First-principles data

r2SCAN+rVV10 gives a surface Ti atom (bonded to 3 O, and to 2 O of the adsorbate; 0.8 Å above the adsorbate-free surface's top heavy atom) beside intact adsorbed O2 on TiN(111), with a full layer of O in the places of the next N, and H on one O in three (coverage 1.08 per nm²) (remark: an idealized termination; at best metastable, as a reacted form is lower; a bond of the surface opens) a shortest bond length Ti-O of 1.87 Å, a longest bond length Ti-O of 2.11 Å, a shortest bond length Ti-O (to the adsorbate) of 1.81 Å and a longest bond length Ti-O (to the adsorbate) of 1.84 Å.